Simulation summary

According to DFT-r2SCAN, Ca₂Zr₇O₁₆ (R-3) has a magnetic moment of 0.00 μB per atom.
At the Boltzmann equation in r2SCAN level, Ag₆GeSi₂O₉ (P2₁2₁2₁) (temperature: 300) shows a mean width of the phonons, as a share of their frequency, in r2SCAN at 300 K of 4.5 % and a share of the lattice thermal conductivity that is tunnelling between modes in r2SCAN at 300 K of 52 %.
According to DFT-r2SCAN, the MoSi₂ (100) surface (Pnma) has a surface energy of 2.49 J/m².
At the DFT-r2SCAN level, AlS (P2/m) shows a volume of 23.7 Å³ per atom.